[r2SCAN] Sc3Ag (space group Imma): number of 3d electrons per scandium atom in filled states = 1.9, scandium 3d band centre (filled states only, Fermi level at zero) = -1.07 eV, number of 4d electrons per silver atom in filled states = 9.7, silver 4d band centre (filled states only, Fermi level at zero) = -5.29 eV